{"formula": "Si₂N₂O", "case": "N PKA, sinoite structure, axes c < b < a, bonded to 3 Si, 200-atom cell at 0 K, kicked about 3° off [010], 26° from pointing at a bonded neighbour, on a line that passes 0.6 Å from the N atom 2.8 Å ahead, one trajectory after a recoil of 27.1 eV", "xc": "r²SCAN molecular dynamics", "excess potential energy over the defect-free crystal at t = 26.37 fs [eV]": 15.04, "excess potential energy over the defect-free crystal at t = 39.17 fs [eV]": 20.68, "excess potential energy over the defect-free crystal at t = 59.35 fs [eV]": 20.18, "excess potential energy over the defect-free crystal at t = 87.25 fs [eV]": 18.88, "excess potential energy over the defect-free crystal at t = 131.74 fs [eV]": 16.53, "excess potential energy over the defect-free crystal at t = 195.11 fs [eV]": 15.44}
{"formula": "HfO₂", "case": "O PKA, monoclinic baddeleyite structure, axes a < b < c, β = 99°, bonded to 3 Hf, 192-atom cell at 0 K, kicked about 3° off [100], 34° from pointing at a bonded neighbour, on a line that passes 1.1 Å from the O atom 2.8 Å ahead, one trajectory after a recoil of 27.1 eV", "xc": "HSE06 on r²SCAN geometries", "remark": "not checked against measurements", "excess potential energy ΔE_pot over the pristine lattice at the trajectory's highest-energy snapshot [eV]": 18.83}
{"formula": "WS2", "case": "recoiling W atom, 2H polytype, bonded to 6 S, 150-atom cell at 0 K, at r2SCAN+rVV10's lattice, kicked along [1 -0.71 -0.29 -0.73], 24° from pointing at a bonded neighbour, on a line that passes 1.0 Å from the S atom 2.2 Å ahead, one trajectory after a recoil of 18.8 eV", "xc": "RPBE on r²SCAN geometries", "remark": "not checked against measurements", "excess potential energy ΔE_pot over the pristine lattice at the trajectory's highest-energy snapshot [eV]": 15.45}
{"formula": "AlSb", "sg": "F-43m, no. 216", "case": "Al PKA, bonded to 4 Sb, 144-atom cell at 0 K, kicked about 3° off [-1-1-1], 68° from pointing at a bonded neighbour, on a line that passes 2.3 Å from the Sb atom 4.6 Å ahead, one trajectory after a recoil of 24.8 eV", "xc": "r²SCAN molecular dynamics", "excess potential energy over the defect-free crystal at t = 35.62 fs [eV]": 6.47, "excess potential energy over the defect-free crystal at t = 54.31 fs [eV]": 17.38, "excess potential energy over the defect-free crystal at t = 80.8 fs [eV]": 9.42, "excess potential energy over the defect-free crystal at t = 120.89 fs [eV]": 9.30, "excess potential energy over the defect-free crystal at t = 179.8 fs [eV]": 11.52, "excess potential energy over the defect-free crystal at t = 271 fs [eV]": 16.77}
{"formula": "Si₃N₄", "case": "Si PKA, β-Si3N4 structure, bonded to 4 N, 182-atom cell at 0 K, kicked along [-0.54 0.06 0.49 -1], 34° from pointing at a bonded neighbour, on a line that passes 0.3 Å from the Si atom 3.0 Å ahead, one trajectory after a recoil of 97.2 eV", "xc": "PBEsol on r²SCAN geometries", "remark": "not checked against measurements", "excess potential energy ΔE_pot over the pristine lattice at the trajectory's highest-energy snapshot [eV]": 66.45}
{"formula": "GaN", "sg": "P6₃mc, no. 186", "case": "Ga PKA, wurtzite structure, bonded to 4 N, 192-atom cell at 0 K, kicked about 3° off [11-20], 33° from pointing at a bonded neighbour, on a line that passes 0.2 Å from the Ga atom 3.2 Å ahead, one trajectory after a recoil of 74 eV", "xc": "PBEsol on r²SCAN geometries", "remark": "not checked against measurements; the pseudopotentials are a few % off in the closest collision", "excess potential energy ΔE_pot over the pristine lattice at the trajectory's highest-energy snapshot [eV]": 46.53}
{"formula": "BN", "case": "N PKA, hexagonal BN structure, bonded to 3 B, 192-atom cell at 0 K, at r2SCAN+rVV10's lattice, kicked about 3° off [10-10], 57° from pointing at a bonded neighbour, on a line that passes 0.1 Å from the B atom 2.9 Å ahead, one trajectory after a recoil of 32.6 eV", "xc": "r2SCAN meta-GGA", "remark": "not checked against measurements", "excess potential energy ΔE_pot over the pristine lattice at the trajectory's highest-energy snapshot [eV]": 24.93}
{"formula": "InGaZnO₄", "case": "O PKA, layered, Ga/Zn-ordered structure, axes b < a < c, bonded to 3 In and 1 Zn, 182-atom cell at 0 K, kicked about 3° off [-100], 30° from pointing at a bonded neighbour, on a line that passes 1.1 Å from the In atom 1.9 Å ahead, one trajectory after a recoil of 17.2 eV", "xc": "r²SCAN molecular dynamics", "remark": "may be off, as a trajectory didn't conserve energy well; may depend on the k-points and the cell's size", "excess potential energy over the defect-free crystal at t = 28.41 fs [eV]": 9.02, "excess potential energy over the defect-free crystal at t = 42.45 fs [eV]": 10.48, "excess potential energy over the defect-free crystal at t = 62.72 fs [eV]": 12.84}
{"formula": "GaP", "sg": "F-43m, no. 216", "case": "Ga PKA, bonded to 4 P, 144-atom cell at 0 K, kicked along [-1 0.15 0.55], 46° from pointing at a bonded neighbour, on a line that passes 1.1 Å from the P atom 4.4 Å ahead, one trajectory after a recoil of 27.1 eV", "xc": "HSE06 on r²SCAN geometries", "remark": "not checked against measurements", "excess potential energy ΔE_pot over the pristine lattice at the trajectory's highest-energy snapshot [eV]": 19.44}
{"formula": "InGaAs₂", "case": "As PKA, CuAu-ordered zinc blende structure, bonded to 2 Ga and 2 In, 144-atom cell at 0 K, kicked about 3° off [1-11], 5° from pointing at a bonded neighbour, on a line that passes 0.2 Å from the Ga atom 2.5 Å ahead, one trajectory after a recoil of 9.95 eV", "xc": "r²SCAN molecular dynamics", "excess potential energy over the defect-free crystal at t = 7.46 fs [eV]": 0.97, "excess potential energy over the defect-free crystal at t = 9.8 fs [eV]": 1.80, "excess potential energy over the defect-free crystal at t = 12.27 fs [eV]": 2.96, "excess potential energy over the defect-free crystal at t = 18.07 fs [eV]": 5.69, "excess potential energy over the defect-free crystal at t = 28.89 fs [eV]": 3.65, "excess potential energy over the defect-free crystal at t = 39.48 fs [eV]": 2.56}
{"formula": "GaSb", "sg": "F-43m, no. 216", "case": "Sb PKA, bonded to 4 Ga, 144-atom cell at 0 K, kicked along [-0.2 -1 -0.57], 29° from pointing at a bonded neighbour, on a line that passes 1.3 Å from the Ga atom 2.3 Å ahead, one trajectory after a recoil of 14.3 eV", "xc": "RPBE on r²SCAN geometries", "remark": "not checked against measurements", "excess potential energy ΔE_pot over the pristine lattice at the trajectory's highest-energy snapshot [eV]": 9.96}
{"formula": "SiO₂", "case": "O PKA, α-quartz structure, bonded to 2 Si, 180-atom cell at 0 K, kicked about 3° off [10-10], 28° from pointing at a bonded neighbour, on a line that passes 0.8 Å from the Si atom 1.4 Å ahead, one trajectory after a recoil of 35.7 eV", "xc": "PBEsol on r²SCAN geometries", "remark": "not checked against measurements", "excess potential energy ΔE_pot over the pristine lattice at the trajectory's highest-energy snapshot [eV]": 23.12}